gas-phase reaction BH2F → BHF + H by PBE0-D3(BJ) -> B-H distance to the leaving ligand in the reactant 1.197 Å, total Wiberg-Mayer bond order to the leaving ligand 0.97, relaxed force constant of the bond that breaks 375 N/m, Bader charge on the leaving ligand in the reactant -0.63 e, electronic dissociation energy to unrelaxed fragments 444 kJ/mol
gas-phase reaction BH(NMe2)2 → B(NMe2)2 + H by PBE0-D3(BJ) -> B-H distance to the leaving ligand in the reactant 1.202 Å, total Wiberg-Mayer bond order to the leaving ligand 0.95, relaxed force constant of the bond that breaks 356 N/m, Bader charge on the leaving ligand in the reactant -0.64 e, electronic dissociation energy to unrelaxed fragments 449 kJ/mol
gas-phase reaction BHCl2 → BCl2 + H by PBE0-D3(BJ) -> B-H distance to the leaving ligand in the reactant 1.186 Å, total Wiberg-Mayer bond order to the leaving ligand 0.95, relaxed force constant of the bond that breaks 395 N/m, Bader charge on the leaving ligand in the reactant -0.60 e, electronic dissociation energy to unrelaxed fragments 442 kJ/mol
gas-phase reaction BH2(OH) → BH(OH) + H by PBE0-D3(BJ) -> B-H distance to the leaving ligand in the reactant 1.201 Å, total Wiberg-Mayer bond order to the leaving ligand 0.97, relaxed force constant of the bond that breaks 362 N/m, Bader charge on the leaving ligand in the reactant -0.65 e, electronic dissociation energy to unrelaxed fragments 442 kJ/mol